Calculated properties

r2SCAN predicts that Au9HfMnTa (I4/mmm) (remark: doubtful) has an electronic density of states near the Fermi level (within about 0.4 eV) of 0.710 states/eV per atom. PBEsol gives a zinc substitutional on indium (Zn_In) (site 4 of 6) in AlIn6P7 (R3m) (dopant: Zn, 5.56%) a theoretical largest energy gap near the Fermi level of 0.707 eV and a theoretical HOMO-LUMO energy gap ΔE_HL of 0.000 eV. PBEsol predicts that Mg7P2Sc7Se12 (R3) (near configuration) has an electronic density of states near the Fermi level (within about 0.4 eV) of 0.480 states/eV per atom. r²SCAN+SOC predicts that a vanadium substitutional on titanium in C5Mo2Si2Ti (R3m) (1 in every 4 substituted) (remark: doubtful: it includes the strain energy of another functional's geometry) has a substitution energy E_sub of 0.36 eV. LDA predicts that a tungsten substitutional on titanium (W_Ti) in IrSiTi (P31m) (1 in every 9 substituted) (remark: doubtful: it includes the strain energy of another functional's geometry) has a substitution energy E_sub of 1.81 eV. HSE06 predicts that Ba3Mg4Zn4 (I-42m) has an electronic density of states near the Fermi level (within about 0.4 eV) of 0.725 states/eV per atom. AM05 predicts that an iridium substitutional on strontium (Ir_Sr) in cubic strontium titanium oxide (1 in every 8 substituted) (remark: doubtful: the cell's symmetry or starting geometry may have kept it from a lower structure) has a theoretical largest energy gap near the Fermi level of 0.506 eV and a theoretical HOMO-LUMO energy gap ΔE_HL of 0.235 eV. When undoped SrTiO3 (Pm-3m) is measured, the band gap is 3.22 eV. LDA gives a (11-20)-oriented surface of LuNaSe2 (R-3m) (10.0 Å slab) (remark: doubtful: it includes the strain energy of another functional's geometry) a surface energy per unit area of 0.89 J/m². PET-MAD-S 1.6 (machine-learned potential) predicts that Br6PtRa (R-3m) has an E_f of -1.30 eV atom⁻¹. PBEsol predicts that a (100)-oriented surface of Rh2O3(II)-type gallia (3.7 Å slab) has a surface energy per unit area of 1.30 J/m². PET-MAD-S 1.6+D3(BJ) (machine-learned potential) gives a neutral Se vacancy (site 5 of 9) in Ta2Sn3SSe9 (P1) (30-atom cell, from the pure elements) a formation energy E_f of 1.42 eV. r2SCAN gives Ge3C (R-3m) an electronic density of states near the Fermi level (within about 0.2 eV) of 0.066 states/eV per atom.